Computed values

At the DFT (PBEsol) level, Nb8C3N5 (Amm2) (+1.5% uniaxial strain along [010]) shows an atomic volume of 11.0 Å³/atom.